Computed values

Crystal & Symmetry & Case & measured & Theory & Result \\
\hline
PdGa$_2$O$_3$ & Pm & - & - & r2SCAN meta-GGA & crystal density 7.10 g/cm³; energy relative to the most stable decomposition products 69 meV/atom; cohesion energy 4.72 eV atom⁻¹; Fermi-level density of states 0.21 per eV per atom \\
Cu$_2$Ga & P6$_3$/mmc & non-spin-polarized & - & r2SCAN meta-GGA & crystal density 8.67 g/cm³; cohesion energy 3.62 eV atom⁻¹; Fermi-level density of states 0.179 per eV per atom \\
VN & P6$_3$/mmc & - & VN (B1 rock-salt, Fm-3m): density = 6.102 g/cm³ (calculated from X-ray lattice constant); VN (Fm-3m): cohesive energy = 293 kcal/mol, or 6.35 eV per atom & r2SCAN meta-GGA & crystal density 5.31 g/cm³; energy relative to the most stable decomposition products 146 meV/atom; cohesion energy 5.94 eV atom⁻¹; Fermi-level density of states 0.39 per eV per atom \\
Sc2Mn3Ru & P63/mmc & - & - & r2SCAN meta-GGA & crystal density 6.05 g/cm³; cohesion energy 4.28 eV atom⁻¹; Fermi-level density of states 0.61 per eV per atom \\
SrGe$_4$ & R$\bar{3}$m & - & - & r2SCAN meta-GGA & crystal density 5.10 g/cm³; energy relative to the most stable decomposition products 54 meV/atom; cohesion energy 3.75 eV atom⁻¹; Fermi-level density of states 0.06 per eV per atom \\
SrC$_3$ & C2/m & - & - & r2SCAN+rVV10 & crystal density 3.36 g/cm³; energy relative to the most stable decomposition products -9 meV/atom; cohesion energy 6.41 eV atom⁻¹; Fermi-level density of states 0.13 per eV per atom \\
Zr3N4 & P63/m & - & Zr3N4 (cubic (c-Zr3N4), I-43d): density = 7.15 g/cm³ & r2SCAN meta-GGA & crystal density 4.59 g/cm³; cohesion energy 6.82 eV atom⁻¹ \\
LiZn$_3$Sc$_2$S$_6$ & P3m1 & - & - & r2SCAN+rVV10 & crystal density 3.62 g/cm³; energy relative to the most stable decomposition products 42 meV/atom; cohesion energy 4.30 eV atom⁻¹; Fermi-level density of states 0.14 per eV per atom \\
RuPd$_3$P$_5$ & P6$_3$/mmc & - & - & r2SCAN+rVV10 & crystal density 6.47 g/cm³; energy relative to the most stable decomposition products 282 meV/atom; cohesion energy 4.48 eV atom⁻¹; Fermi-level density of states 0.18 per eV per atom \\
PtAu2ZrO5 & Pnma & - & - & r2SCAN+rVV10 & crystal density 10.69 g/cm³; energy relative to the most stable decomposition products 76 meV/atom; cohesion energy 5.22 eV atom⁻¹ \\
Fe$_2$AlB$_2$ & P4/mbm & - & - & r2SCAN meta-GGA & crystal density 6.05 g/cm³; energy relative to the most stable decomposition products 23 meV/atom; cohesion energy 5.36 eV atom⁻¹; Fermi-level density of states 0.10 per eV per atom \\
Na3Mn2P3 & P21/c & - & - & r2SCAN meta-GGA & crystal density 2.91 g/cm³; energy relative to the most stable decomposition products 16 meV/atom; cohesion energy 3.13 eV atom⁻¹ \\
Ni3Cu4Si6 & P-4m2 & no spin & - & r2SCAN meta-GGA & crystal density 6.00 g/cm³; cohesion energy 4.50 eV atom⁻¹; Fermi-level density of states 0.289 per eV per atom \\
IrMoO$_6$ & Pn$\bar{3}$ & - & - & r2SCAN+U & crystal density 6.36 g/cm³; energy relative to the most stable decomposition products 99 meV/atom; Fermi-level density of states 0.13 per eV per atom \\
CuTaWO7 & P21 & - & - & r2SCAN+rVV10 & crystal density 7.64 g/cm³; energy relative to the most stable decomposition products 75 meV/atom; cohesion energy 6.21 eV atom⁻¹; Fermi-level density of states 0.08 per eV per atom \\
YIrO$_4$ & Pca2$_1$ & - & - & r2SCAN meta-GGA & crystal density 7.79 g/cm³; cohesion energy 5.85 eV atom⁻¹ \\